Formula  Space group  Case  Theory  Principal component of A(¹⁷O) with the smallest absolute value [MHz]  ¹⁷O A-tensor eigenvalue of intermediate magnitude [MHz]  Largest-magnitude principal value of the ¹⁷O hyperfine tensor [MHz]  Core spin-polarisation contribution to A_iso(¹⁷O) [MHz]
monoclinic hafnia  -  F_O–F_i complex, charge -1, spin 1/2, on the O site with 3 Hf at a mean 2.08 Å, about C1 symmetry, nucleus: O with 4 Hf at 2.12 to 2.30 Å, 2.12 Å from the atom with the most spin  HSE06  2.22  3.15  -14.0  3.07
α-quartz silicon dioxide  -  F_O–v_O complex, charge 0, spin 1/2, about C1 symmetry, nucleus: O with 2 Si at 1.62 to 1.65 Å, 1.65 Å from the atom with the most spin, the lower in isotropic coupling's size of 2 such  HSE06  0.18  -1.00  -33.0  8.37
theta-aluminum oxide  C2/m, #12  N_O, charge +2, spin 1/2, on the O site with 3 Al at a mean 1.83 Å, about C1 symmetry, nucleus: O with 4 Al at 1.81 to 2.10 Å, 3.01 Å from the atom with the most spin  HSE06  -1.28  -1.33  -7.72  1.51